Computed values

Zn₅S₃Te₂ (Imm2, #44) | LDA | hole mass (harmonic mean over directions): 0.379 m_e
CdHg₂Zn₂S₅ (R3m, #160) | r2SCAN+D3(BJ) | hole mass (harmonic mean over directions): 0.287 m_e
ZnLuGaSe2STe (P1) | PBEsol | hole mass (harmonic mean over directions): 0.404 m_e | shear modulus (Hill average): 11.75 GPa | Young's modulus (Hill average): 31.32 GPa | Poisson's ratio (Hill average): 0.333 | longitudinal speed of sound in a polycrystal: 2.871 km/s
CaZrSn₂O₇ (C2, #5) | r2SCAN (remark: doubtful) | hole mass (harmonic mean over directions): 4.987 m_e
Cs₃RbN₆Cl₂ (P4, #75) | r2SCAN (remark: doubtful) | hole mass (harmonic mean over directions): 2.737 m_e
CuInZrSe₃ (P2₁/m, #11) | SCAN+rVV10 | hole mass (harmonic mean over directions): 0.403 m_e
Ag₂MnSnS₄ (I-42m, #121) | PBEsol (remark: doubtful: the gap is so narrow that the bands may be inverted) | hole mass (harmonic mean over directions): 1.320 m_e
Ba₂ScTaO₆ (P4/mmm, #123) | PBEsol (remark: doubtful) | hole mass (harmonic mean over directions): 0.718 m_e
SrLaKSSe₂ (Cmcm, #63) | r2SCAN+D3(BJ)-ATM (remark: doubtful) | hole mass (harmonic mean over directions): 0.901 m_e
NaLi2P (R3m) | HSE06 (remark: doubtful) | hole mass (harmonic mean over directions): 0.460 m_e
BaSiSe₃ (C2/m, #12) | MGGAC (remark: doubtful) | hole mass (harmonic mean over directions): 1.207 m_e
Sr4Te2BrCl3 (Cm) | HSE06+D3(BJ) (remark: doubtful) | hole mass (harmonic mean over directions): 0.752 m_e
YBi₃S₄Se₂ (Pm, #6) | r2SCAN+D3(BJ) | hole mass (harmonic mean over directions): 0.518 m_e | highest zone-centre vibration of the computed cell: 265.4 cm⁻¹ | energy of mixing from Bi2S2Se and Y2S2Se in the R-3m structure: 1.194 meV/atom
PtSnSeS₂ (C2/m, #12) | AK13 | hole mass (harmonic mean over directions): 1.218 m_e
CuCNSe (P6₃mc, #186) | r2SCAN | hole mass (harmonic mean over directions): 0.581 m_e
RaAs2O6 (P-31m) | LDA | hole mass (harmonic mean over directions): 2.309 m_e
Ba₂Cu₃AgO₄ (C2/m, #12) | PBEsol | hole mass (harmonic mean over directions): 0.921 m_e | shear modulus (Hill average): 21.27 GPa | Young's modulus (Hill average): 58.15 GPa | highest zone-centre vibration of the computed cell: 621.5 cm⁻¹ | energy of mixing from BaCu2O2 and BaAg2O2 in the I41/amd structure: -3.235 meV/atom | Poisson's ratio (Hill average): 0.367
Ti₃S₂O₄ (C2/m, #12) | HSE06+D3(BJ) | hole mass (harmonic mean over directions): 0.535 m_e
KRbNaBiF₆ (F-43m, #216) | PBEsol | hole mass (harmonic mean over directions): 5.146 m_e
strontium carbonate (SrCO₃) (Imm2, #44) | rSCAN (remark: doubtful) | hole mass (harmonic mean over directions): 3.665 m_e
Li2ZnSnS2Se2 (C2) | PBEsol (remark: doubtful) | hole mass (harmonic mean over directions): 0.525 m_e
FrRbK₂OBr₂ (I4mm, #107) | PBEsol (remark: doubtful) | hole mass (harmonic mean over directions): 1.626 m_e
KLaSSe (R3m) | PBEsol | hole mass (harmonic mean over directions): 0.712 m_e | shear modulus (Hill average): 22.13 GPa | Young's modulus (Hill average): 55.43 GPa | elastic constant C11: 77.40 GPa | elastic constant C12: 23.77 GPa
GaAlPSb (I2₁2₁2₁, #24) | PBEsol | hole mass (harmonic mean over directions): 0.164 m_e | shear modulus (Hill average): 37.32 GPa | Young's modulus (Hill average): 94.21 GPa | Poisson's ratio (Hill average): 0.262 | Vickers hardness (empirical estimate): 5.635 GPa
Ba₂Y₂AgAuSe₂Te₄ (Amm2, #38) | PBEsol | hole mass (harmonic mean over directions): 0.266 m_e | shear modulus (Hill average): 25.42 GPa | Young's modulus (Hill average): 64.44 GPa | Poisson's ratio (Hill average): 0.268 | longitudinal speed of sound in a polycrystal: 3.420 km/s
ZnGa₂S₂Te₂ (C2, #5) | HSE06 (remark: doubtful) | hole mass (harmonic mean over directions): 0.299 m_e
Y₂AgAuS₄ (Pm, #6) | r2SCAN | hole mass (harmonic mean over directions): 0.554 m_e | highest zone-centre vibration of the computed cell: 329.5 cm⁻¹
Y₄Te₃Se₂S₂ (C2, #5) | TM (remark: doubtful) | hole mass (harmonic mean over directions): 0.644 m_e
Ca3La3AsP2S3 (Cm) | r2SCAN | hole mass (harmonic mean over directions): 0.730 m_e | highest zone-centre vibration of the computed cell: 265.8 cm⁻¹ | energy of mixing from CaLaAsS and CaLaPS in the R3m structure: 0.923 meV/atom
CaBi2ZrO6 (R3) | PBEsol (remark: doubtful) | hole mass (harmonic mean over directions): 2.762 m_e
YBr2Cl (P1) | rVV10 | hole mass (harmonic mean over directions): 1.071 m_e | shear modulus (Hill average): 6.16 GPa | Young's modulus (Hill average): 15.97 GPa | Poisson's ratio (Hill average): 0.297
ScIn₂Ga₂N₅ (Imm2, #44) | BEEF-vdW | hole mass (harmonic mean over directions): 0.603 m_e